DFT results

r2SCAN meta-GGA predicts that BaIn(BO3)F2 in P6_3/m has a mean atoms-in-molecules (AIM) charge on Ba of 1.72 e, a mean atoms-in-molecules (AIM) charge on In of 2.01 e, a mean atoms-in-molecules (AIM) charge on B of 2.42 e, a mean atoms-in-molecules (AIM) charge on O of -1.51 e and a mean atoms-in-molecules (AIM) charge on F of -0.81 e.
r2SCAN meta-GGA gives BaNb2O6 (barium metaniobate) in P4/m a mean atoms-in-molecules (AIM) charge on Ba of 1.65 e, a mean atoms-in-molecules (AIM) charge on Nb of 2.91 e and a mean atoms-in-molecules (AIM) charge on O of -1.24 e.
r2SCAN+rVV10 gives C21H16OS in P-1 a mean atoms-in-molecules (AIM) charge on C of 0.01 e, a mean atoms-in-molecules (AIM) charge on H of 0.06 e, a mean atoms-in-molecules (AIM) charge on O of -1.15 e and a mean atoms-in-molecules (AIM) charge on S of 0.10 e.
r2SCAN meta-GGA predicts that CsH5P2O6 in C2/c has a mean atoms-in-molecules (AIM) charge on Cs of 0.93 e, a mean atoms-in-molecules (AIM) charge on H of 0.17 e, a mean atoms-in-molecules (AIM) charge on P of 3.67 e and a mean atoms-in-molecules (AIM) charge on O of -1.52 e.
r2SCAN+rVV10 gives NpOAt in P4/nmm a mean atoms-in-molecules (AIM) charge on Np of 1.99 e, a mean atoms-in-molecules (AIM) charge on O of -1.35 e and a mean atoms-in-molecules (AIM) charge on At of -0.63 e.
r2SCAN+rVV10 gives C18H22Cl4N10O3Re2 in C2/m a mean atoms-in-molecules (AIM) charge on Re of 2.32 e, a mean atoms-in-molecules (AIM) charge on C of 0.40 e, a mean atoms-in-molecules (AIM) charge on O of -0.93 e, a mean atoms-in-molecules (AIM) charge on N of -0.93 e, a mean atoms-in-molecules (AIM) charge on H of 0.13 e and a mean atoms-in-molecules (AIM) charge on Cl of -0.63 e.
r2SCAN meta-GGA predicts that Sr10Si10O in Immm has a mean atoms-in-molecules (AIM) charge on Sr of 1.34 e, a mean atoms-in-molecules (AIM) charge on Si of -1.19 e and a mean atoms-in-molecules (AIM) charge on O of -1.54 e.
r2SCAN meta-GGA gives Y4PtGa12 in Im-3m a mean atoms-in-molecules (AIM) charge on Y of 1.56 e, a mean atoms-in-molecules (AIM) charge on Pt of -1.30 e and a mean atoms-in-molecules (AIM) charge on Ga of -0.41 e.
r2SCAN meta-GGA gives VB (vanadium monoboride) in I4_1/amd a mean atoms-in-molecules (AIM) charge on V of 1.08 e and a mean atoms-in-molecules (AIM) charge on B of -1.08 e.
r2SCAN meta-GGA gives TaNb3N in P2/m a mean atoms-in-molecules (AIM) charge on Ta of -0.21 e, a mean atoms-in-molecules (AIM) charge on Nb of 0.65 e and a mean atoms-in-molecules (AIM) charge on N of -1.76 e.
r2SCAN+U+rVV10 predicts that Fr2MnCl4 in I4/mmm has a mean atoms-in-molecules (AIM) charge on Fr of 0.88 e, a mean atoms-in-molecules (AIM) charge on Mn of 1.46 e and a mean atoms-in-molecules (AIM) charge on Cl of -0.80 e.
r2SCAN meta-GGA predicts that Ca3Pt2Ag in Cmmm has a mean atoms-in-molecules (AIM) charge on Ca of 1.36 e, a mean atoms-in-molecules (AIM) charge on Pt of -1.59 e and a mean atoms-in-molecules (AIM) charge on Ag of -0.89 e.
r2SCAN meta-GGA predicts that Sc2CoAu in P4/mmm has a mean atoms-in-molecules (AIM) charge on Sc of 1.56 e, a mean atoms-in-molecules (AIM) charge on Co of -1.16 e and a mean atoms-in-molecules (AIM) charge on Au of -1.97 e.
r2SCAN+rVV10 predicts that WMo3Te4Se4 in P3m1 has a mean atoms-in-molecules (AIM) charge on W of 1.21 e, a mean atoms-in-molecules (AIM) charge on Mo of 0.79 e, a mean atoms-in-molecules (AIM) charge on Te of -0.31 e and a mean atoms-in-molecules (AIM) charge on Se of -0.58 e.
r2SCAN meta-GGA gives Cu2MgF8 in P2_1/c a mean atoms-in-molecules (AIM) charge on Cu of 1.62 e, a mean atoms-in-molecules (AIM) charge on Mg of 1.81 e and a mean atoms-in-molecules (AIM) charge on F of -0.63 e.
r2SCAN meta-GGA gives CaLaMgAg in P4mm a mean atoms-in-molecules (AIM) charge on Ca of 1.27 e, a mean atoms-in-molecules (AIM) charge on La of 0.93 e, a mean atoms-in-molecules (AIM) charge on Mg of -0.70 e and a mean atoms-in-molecules (AIM) charge on Ag of -1.50 e.
r2SCAN meta-GGA gives Mg2Au3In in P4/mmm a mean atoms-in-molecules (AIM) charge on Mg of 1.63 e, a mean atoms-in-molecules (AIM) charge on Au of -1.29 e and a mean atoms-in-molecules (AIM) charge on In of 0.60 e.
r2SCAN meta-GGA gives ScPdCuSi2 in I-4m2 a mean atoms-in-molecules (AIM) charge on Sc of 1.61 e, a mean atoms-in-molecules (AIM) charge on Pd of -0.99 e, a mean atoms-in-molecules (AIM) charge on Cu of -0.14 e and a mean atoms-in-molecules (AIM) charge on Si of -0.24 e.
r2SCAN+rVV10 predicts that CsAg2I3 in Pnma has a mean atoms-in-molecules (AIM) charge on Cs of 0.83 e, a mean atoms-in-molecules (AIM) charge on Ag of 0.30 e and a mean atoms-in-molecules (AIM) charge on I of -0.48 e.
r2SCAN meta-GGA predicts that CoPt3 in Imm2 has a mean atoms-in-molecules (AIM) charge on Co of 0.68 e and a mean atoms-in-molecules (AIM) charge on Pt of -0.23 e.
r2SCAN meta-GGA predicts that ScTi3Pd12 in P4/mmm has a mean atoms-in-molecules (AIM) charge on Sc of 1.66 e, a mean atoms-in-molecules (AIM) charge on Ti of 1.59 e and a mean atoms-in-molecules (AIM) charge on Pd of -0.53 e.
r2SCAN meta-GGA gives ScTaGa in P4/nmm a mean atoms-in-molecules (AIM) charge on Sc of 1.54 e, a mean atoms-in-molecules (AIM) charge on Ta of 0.08 e and a mean atoms-in-molecules (AIM) charge on Ga of -1.62 e.
r2SCAN+rVV10 gives Ag2HgGeSe3S in Cm a mean atoms-in-molecules (AIM) charge on Ag of 0.36 e, a mean atoms-in-molecules (AIM) charge on Hg of 0.47 e, a mean atoms-in-molecules (AIM) charge on Ge of 1.12 e, a mean atoms-in-molecules (AIM) charge on Se of -0.52 e and a mean atoms-in-molecules (AIM) charge on S of -0.74 e.
r2SCAN meta-GGA gives Sc2Ru3Al in Cmmm a mean atoms-in-molecules (AIM) charge on Sc of 1.48 e, a mean atoms-in-molecules (AIM) charge on Ru of -1.54 e and a mean atoms-in-molecules (AIM) charge on Al of 1.66 e.
r2SCAN+U predicts that MgNiP2O7 in P-1 has a mean atoms-in-molecules (AIM) charge on Mg of 1.79 e, a mean atoms-in-molecules (AIM) charge on Ni of 1.43 e, a mean atoms-in-molecules (AIM) charge on P of 3.89 e and a mean atoms-in-molecules (AIM) charge on O of -1.57 e.
r2SCAN meta-GGA gives Ca2AgAl in P4/mmm a mean atoms-in-molecules (AIM) charge on Ca of 1.30 e, a mean atoms-in-molecules (AIM) charge on Ag of -1.27 e and a mean atoms-in-molecules (AIM) charge on Al of -1.34 e.
r2SCAN meta-GGA predicts that Ni2SiAs in Pbca has a mean atoms-in-molecules (AIM) charge on Ni of -0.16 e, a mean atoms-in-molecules (AIM) charge on Si of 0.49 e and a mean atoms-in-molecules (AIM) charge on As of -0.16 e.
r2SCAN+U gives CuMg14CoO16 in Pmmm a mean atoms-in-molecules (AIM) charge on Cu of 1.13 e, a mean atoms-in-molecules (AIM) charge on Mg of 1.74 e, a mean atoms-in-molecules (AIM) charge on Co of 1.32 e and a mean atoms-in-molecules (AIM) charge on O of -1.68 e.
r2SCAN meta-GGA gives CaRu2CP in Cmcm a mean atoms-in-molecules (AIM) charge on Ca of 1.43 e, a mean atoms-in-molecules (AIM) charge on Ru of 0.07 e, a mean atoms-in-molecules (AIM) charge on C of -0.99 e and a mean atoms-in-molecules (AIM) charge on P of -0.58 e.
r2SCAN meta-GGA gives Ag3In in Pmmn a mean atoms-in-molecules (AIM) charge on Ag of -0.14 e and a mean atoms-in-molecules (AIM) charge on In of 0.43 e.
r2SCAN meta-GGA gives Y5Te in P4/mmm a mean atoms-in-molecules (AIM) charge on Te of -1.58 e.
r2SCAN meta-GGA gives Hf4Ir7Ge6 in Im-3m a mean atoms-in-molecules (AIM) charge on Hf of 1.88 e, a mean atoms-in-molecules (AIM) charge on Ir of -1.10 e and a mean atoms-in-molecules (AIM) charge on Ge of 0.03 e.